{"compound": "In-Zn-O in the amorphous phase (In:Zn at. ratio 1:3)", "system": "O atom (bonded to 1 In and 3 Zn at 1.97 to 2.22 Å), defect-free, quenched sample 6", "method": "HSE06 on r2SCAN geometries", "remark": "such values missed their lab check; a learned potential made the glass", "nuclear quadrupole coupling constant C_Q of ¹⁷O [MHz]": -2.97}
{"compound": "[Pd(H2O)4]²⁺ + C10H12N2O8⁴⁻ ⇌ [Pd(C10H12N2O8)]²⁻ + 4 H2O (aq)", "system": "ligand, in any protonation state: ethylenediaminetetraacetate", "method": "PBE0-D3(BJ)/SMD//B3LYP-D4 with 12 explicit outer waters", "remark": "the same calculation in ωB97M-V/SMD missed its lab check; the method's mean absolute error on like measurements is 3.3 log units; a structure keeps a stray imaginary mode", "log K for binding at 25 °C": 36.7}
{"compound": "Fe_3/α-cristobalite SiO2(101), F coverage 4.9 per nm²", "system": "lowest flat-lying form", "method": "r2SCAN+rVV10", "remark": "the flat form isn't level", "shortest Fe-Fe distance in the cluster [Å]": 2.21, "nearest-neighbour distance to surface F [Å]": 2.04, "sum of the Bader charges of the cluster atoms [e]": 0.79, "net Hirshfeld spin moment of the cluster [Bohr magnetons]": 8.1, "adhesion energy of the cluster to the support, without cluster relaxation energy (positive = attractive) [eV]": 0.72}
{"compound": "GaN (gallium(III) nitride)", "system": "Mn_Ga–P_N pair, charge +1, Cs but nearly C3v symmetry, local vibrational mode: the 2nd highest of 3, in a phonon gap", "method": "RPBE at r2SCAN's lattice", "remark": "its lab check passed, but had no case like this", "harmonic frequency ω [cm^-1]": 426}
{"compound": "amorphous-phase Zr2Al2O7", "system": "reaction Zr-O + H2 → Zr-H + H-O of one molecule with one Zr-O bond, at one 2.16 Å bond picked as typical, with the attacked Zr bonded to 6 O, and the leaving O to 1 Al and 2 Zr at angles of 117° and 125° to the bond, with the molecule beside it, before it reacts", "method": "r2SCAN+rVV10", "remark": "a learned potential made the glass", "Zr···O separation of the attacked centre and the leaving atom [Å]": 2.17, "distance between the attacked Zr and the attacking H of the molecule [Å]": 2.30, "distance between the molecule's attacking and transferred hydrogen atoms [Å]": 0.75, "distance between the leaving O and the transferred H [Å]": 3.31}
{"compound": "interstitial oxygen near the SiO2-on-Si0.75Ge0.25(001) interface, Si0.75Ge0.25 strained to Si", "system": "2.4 Å into the amorphous SiO2 from interface 1, bonded to 2 Si at charge 0, bonded to 2 Si at charge -2", "method": "TASK", "remark": "one site in one model; shallow levels aren't counted; the defect moves or rebonds away from this site; its depth differs with its charge", "charge state with minimum formation energy at the Si0.75Ge0.25 VBM [e]": -1, "most stable defect charge when the Fermi energy is at the bottom of the Si0.75Ge0.25 conduction band [e]": -2}
{"compound": "PtAl2 (platinum dialuminide)", "space_group": "No. 225", "system": "interstitial B (B_i) diffusion, at rest B takes a site of Pt and pushes that atom out", "method": "r2SCAN meta-GGA", "remark": "not checked against measurements; the lowest interstitial has a host atom off its site, which may take a high barrier to reach; in the undisturbed crystal it would dissolve less, bind to vacancies much more strongly and perhaps move faster; reaching this path from the most stable site may cost more", "migration energy for three-dimensional diffusion excluding zero-point energy [eV]": 1.38, "E_m (3D diffusion, with ZPE) [eV]": 1.40}
{"compound": "hydroxylated monoclinic HfO2(-111) slab carrying 2.3 bridging and 2.3 terminal OH groups per square nanometer", "system": "band of the bend of OH bonded to two Hf (the 2nd highest in wavenumber of 6 such; one mode per cell) at the reacting site after the step O-H* + TaCl5 → O-TaCl4* + HCl, 1.3 nm² cell", "method": "DFT (PBEsol)", "remark": "not checked against measurements; the product may have lower forms", "infrared intensity I_⊥ (per cell, field perpendicular to the surface plane) [km/mol]": 1.6}